First-principles data

H-passivated Ge(001)-(2×1), reaction Ge2H6(g) + H* → GeH3* + GeH4(g) (exchange with a surface group; the molecule's Ge atom gives one of its own H atoms to the leaving group, and takes the surface's) at a surface Ge atom, cell cross-section 2.56 nm² parallel to the surface
functional: transition-state theory on HSE06-D3(BJ)//r2SCAN+rVV10
remark: not checked against measurements
log10 of the rate of crossing the barrier in s⁻¹ (from the gas at 1 Torr, per free site, 300 °C): -7.0
log10 of the rate of crossing the barrier in s⁻¹ (from the gas at 1 Torr, per free site, 400 °C): -5.5
log10 of the rate of crossing the barrier in s⁻¹ (from the gas at 1 Torr, per free site, 500 °C): -4.3
log10 of the rate constant of crossing the barrier in s⁻¹ (from the adsorbed state, 300 °C): -0.7
log10 of the rate constant of crossing the barrier in s⁻¹ (from the adsorbed state, 400 °C): 1.5
log10 of the rate constant of crossing the barrier in s⁻¹ (from the adsorbed state, 500 °C): 3.1

2×2 adatom structure of clean Si(111), reaction Ge2H6(g) → GeH3* + GeH3* (dissociative adsorption; GeH3 goes to the Si rest atom and GeH3 to the Si adatom) at an adatom and the nearest rest atom (bare Si and bare Si), cell cross-section 1.54 nm² parallel to the surface
functional: transition-state theory on rev-vdW-DF2//r2SCAN+rVV10
remark: r2SCAN+rVV10 missed its lab check on barriers
log10 of the rate of crossing the barrier in s⁻¹ (from the gas at 1 Torr, per free site, 400 °C): 0.4
log10 of the rate of crossing the barrier in s⁻¹ (from the gas at 1 Torr, per free site, 600 °C): 0.8
log10 of the rate of crossing the barrier in s⁻¹ (from the gas at 1 Torr, per free site, 800 °C): 1.1
log10 of the rate of crossing the barrier in s⁻¹ (from the gas at 1 Torr, per free site, 1000 °C): 1.3
log10 of the rate constant of crossing the barrier in s⁻¹ (from the adsorbed state, 400 °C): 8.1
log10 of the rate constant of crossing the barrier in s⁻¹ (from the adsorbed state, 600 °C): 9.0

otherwise H-terminated Si(001)-(2×1), reaction Si3H8(g) → Si2H5* + SiH3* (dissociative adsorption) at the two atoms of one dimer (bare Ge and bare Ge), cell cross-section 2.36 nm² parallel to the surface
functional: transition-state theory on RPBE//r2SCAN+rVV10
remark: r2SCAN+rVV10 missed its lab check on barriers
log10 of the rate of crossing the barrier in s⁻¹ (from the gas at 1 Torr, per free site, 400 °C): -8.0
log10 of the rate of crossing the barrier in s⁻¹ (from the gas at 1 Torr, per free site, 600 °C): -6.1
log10 of the rate of crossing the barrier in s⁻¹ (from the gas at 1 Torr, per free site, 800 °C): -4.8
log10 of the rate of crossing the barrier in s⁻¹ (from the gas at 1 Torr, per free site, 1000 °C): -4.0

OH-terminated SiO2(101) (α-cristobalite, single silanols, 4.9 OH nm⁻²), etch step (*O)SiF3 + CHF3(g) → *OCHF2 + SiF4(g) (CHF3 breaking the last Si-O back bond; once the site has reacted with 2 HF), computational cell spanning 1.63 nm² in the surface plane
functional: transition-state theory on HSE06-D3(BJ)//r2SCAN+rVV10
remark: r2SCAN+rVV10 missed its lab check on barriers
log10 of the rate of crossing the barrier in s⁻¹ (from the gas at 1 Torr, per free site, 25 °C): -42.7
log10 of the rate of crossing the barrier in s⁻¹ (from the gas at 1 Torr, per free site, 250 °C): -24.5
log10 of the rate of crossing the barrier in s⁻¹ (from the gas at 1 Torr, per free site, 600 °C): -14.6
log10 of the rate constant of crossing the barrier in s⁻¹ (from the adsorbed state, 25 °C): -36.5
log10 of the rate constant of crossing the barrier in s⁻¹ (from the adsorbed state, 250 °C): -16.6
log10 of the rate constant of crossing the barrier in s⁻¹ (from the adsorbed state, 600 °C): -6.0

beta-Si3N4 (0001) surface, 6.0 NH2/nm² + 6.0 NH/nm², reaction N-Si(SiCl3)Cl2* + H → N-Si(SiCl3)Cl* + HCl (ligand's removal by a hydrogen atom; following N-H* + Si2Cl6 → N-Si(SiCl3)Cl2* + HCl; the grafted Si is bonded to one NH of the surface; SiCl3 = trichlorosilyl), cell cross-section 1.50 nm² parallel to the surface
functional: transition-state theory on ωB97M-V//r2SCAN+rVV10 with a CCSD(T) cluster correction
remark: not checked against measurements
log10 of the rate of crossing the barrier in s⁻¹ (from the gas at 1 Torr, per free site, 100 °C): -6.0
log10 of the rate of crossing the barrier in s⁻¹ (from the gas at 1 Torr, per free site, 200 °C): -3.6
log10 of the rate of crossing the barrier in s⁻¹ (from the gas at 1 Torr, per free site, 300 °C): -2.0
log10 of the rate of crossing the barrier in s⁻¹ (from the gas at 1 Torr, per free site, 400 °C): -0.9

GaN(0001), with OH on three in four of the top Ga atoms and H2O on the rest, etch step *Ga + *OH + HCl(g) → *Ga-Cl + H2O(g) (HCl turning OH into H2O), 1.05 nm² cell
functional: transition-state theory on RPBE//r2SCAN+rVV10
remark: not checked against measurements; a higher saddle may lie on the way; other bonds change too; the polar slab has an unscreened field; the products lie above the transition state; the saddle covers only a later part of the step; the saddle may be that of another motion; the surface is metastable, as it has a lower form
log10 of the rate of crossing the barrier in s⁻¹ (from the gas at 1 Torr, per free site, 250 °C): -1.4
log10 of the rate of crossing the barrier in s⁻¹ (from the gas at 1 Torr, per free site, 600 °C): -0.5

amorphous InGaZnO4 with an areal OH density of 6.9 groups/nm², reaction O-Si(SiCl3)Cl2* + H2O → O-Si(SiCl3)Cl(OH)* + HCl (co-reactant's ligand exchange; following O-H* + Si2Cl6 → O-Si(SiCl3)Cl2* + HCl; the grafted Si is bonded to one O of the surface; SiCl3 = trichlorosilyl), cell cross-section 1.16 nm² parallel to the surface
functional: transition-state theory on r2SCAN+rVV10
remark: this method missed its lab check on barriers; one patch of a glass that a learned potential made
log10 of the rate of crossing the barrier in s⁻¹ (from the gas at 1 Torr, per free site, 100 °C): 2.1
log10 of the rate of crossing the barrier in s⁻¹ (from the gas at 1 Torr, per free site, 200 °C): 2.1
log10 of the rate of crossing the barrier in s⁻¹ (from the gas at 1 Torr, per free site, 300 °C): 2.1
log10 of the rate of crossing the barrier in s⁻¹ (from the gas at 1 Torr, per free site, 400 °C): 2.1
log10 of the rate constant of crossing the barrier in s⁻¹ (from an intermediate, 100 °C): 0.5
log10 of the rate constant of crossing the barrier in s⁻¹ (from an intermediate, 200 °C): 3.2